DFT results

Within transition-state theory on HSE06-D3(BJ)//r2SCAN+rVV10, the reaction [C4H10O2Si]H* + MoCl5 → [C4H10O2Si]MoCl4* + HCl at a full inhibitor layer of butyltrihydroxysilane (bound by Si(nBu)(OH)3 + H* → SiC4H11O2* + H2O; 2.8 per nm²) on OH-terminated amorphous SiO2 (4.1 OH nm⁻²) (1.45 nm² surface unit cell, gas-phase pressure of 10 Pa) (remark: not checked against measurements; one patch of a glass that a learned potential made; the separated products may be too high; the slab has a lower form; with estimated vibrations) is found to have an EA (Arrhenius) for volatile product desorption at 400 °C of 0.21 eV and a log10 k_des (k_des in s⁻¹) for the gaseous product at 400 °C of 12.8.
Within transition-state theory on optB88-vdW//r2SCAN+rVV10, the reaction N-H* + MoOF4 → N-MoOF3* + HF at a full inhibitor layer of acetic acid (bound by AcOH + NH2* → C2H3O2* + NH3; 4.3 per nm²) on amorphous Si3N4 with 4.3 NH2 and 4.3 NH per nm² (1.16 nm² cell, gas at 10 Pa) (remark: not checked against measurements; its edge-sharing tetrahedra may be unusually reactive; one patch of a glass that a learned potential made; the slab has a lower form; with estimated vibrations) is found to have an EA (Arrhenius) for volatile product desorption at 400 °C of 0.46 eV and a log10 k_des (k_des in s⁻¹) for the gaseous product at 400 °C of 10.7.
The reaction O-H* + Ru(EtCp)(NC4H4) → O-Ru(EtCp)* + pyrrole (Ru(EtCp)(NC4H4) = (ethylcyclopentadienyl)(pyrrolyl)ruthenium) on OH-terminated amorphous HfO2 (6.7 OH nm⁻²) (1.19 nm² surface unit cell, gas-phase pressure of 10 Pa) was studied in transition-state theory on HSE06-D3(BJ)//r2SCAN+rVV10 (remark: not checked against measurements; one patch of a glass that a learned potential made), where its EA (Arrhenius) for volatile product desorption at 250 °C equals 0.51 eV and its log10 k_des (k_des in s⁻¹) for the gaseous product at 250 °C equals 12.5.
Within transition-state theory on optB88-vdW//r2SCAN+rVV10, the reaction OH* + BuPO3H2 → O2P(OH)Bu* + H2O (BuPO3H2 = butylphosphonic acid) on m-ZrO2(-111) hydroxylated with 4.5 bridging OH nm⁻² (1.33 nm² surface unit cell, gas-phase pressure of 10 Pa) (remark: not checked against measurements; an upper limit; with estimated vibrations) is found to have an EA (Arrhenius) for volatile product desorption at 250 °C of 1.26 eV and a log10 k_des (k_des in s⁻¹) for the gaseous product at 250 °C of 4.3.
Within transition-state theory on HSE06-D3(BJ)//r2SCAN+rVV10, the reaction N-H* + MoCl5 → N-MoCl4* + HCl on AlN(0001) with every outermost Al atom capped, 75% by NH2 and 25% by NH3 (1.00 nm² surface unit cell, gas-phase pressure of 10 Pa) (remark: not checked against measurements; other bonds change too; the polar slab has an unscreened field) is found to have an EA (Arrhenius) for volatile product desorption at 250 °C of 0.36 eV and a log10 k_des (k_des in s⁻¹) for the gaseous product at 250 °C of 11.1.
Within transition-state theory on optB88-vdW//r2SCAN+rVV10, the reaction O-H* + Ru(EtCp)2 → O-Ru(EtCp)* + EtCpH (Ru(EtCp)2 = bis(ethylcyclopentadienyl)ruthenium) at a full inhibitor layer of acetic acid (bound by AcOH + OH* → C2H3O2* + H2O; 4.1 per nm²), less one molecule per cell, on OH-terminated amorphous TiO2 (4.1 OH nm⁻²) (1.46 nm² surface unit cell, gas-phase pressure of 10 Pa) (remark: not checked against measurements; one patch of a glass that a learned potential made; the separated products may be too high; with estimated vibrations) is found to have an EA (Arrhenius) for volatile product desorption at 250 °C of 1.97 eV and a log10 k_des (k_des in s⁻¹) for the gaseous product at 250 °C of -0.7.
The reaction C11H19O2* + H* → Hthd at a full inhibitor layer of 2,2,6,6-tetramethyl-3,5-heptanedione (enol) (bound by Hthd + OH* → C11H19O2* + H2O; 1.8 per nm²) on OH-terminated amorphous Al2O3 (7.2 OH nm⁻²) (supercell area of 1.11 nm²) was studied in transition-state theory on ωB97M-V//r2SCAN+rVV10 (remark: r2SCAN+rVV10 missed its lab check on layers' densities and losses; one patch of a glass that a learned potential made; the slab has a lower form), where its EA (Arrhenius) for volatile product desorption at 250 °C equals 1.55 eV and its log10 k_des (k_des in s⁻¹) for the gaseous product at 250 °C equals 3.5.
Within transition-state theory on optB88-vdW//r2SCAN+rVV10, the reaction OH* + aniline → NHPh* + H2O on native cobalt oxide, modelled as wurtzite CoO(0001) with 5.7 bridging OH/nm² (1.40 nm² surface unit cell, gas-phase pressure of 10 Pa) (remark: not checked against measurements; this method nearly closes the oxide's gap) is found to have an EA (Arrhenius) for volatile product desorption at 250 °C of 0.70 eV and a log10 k_des (k_des in s⁻¹) for the gaseous product at 250 °C of 9.8.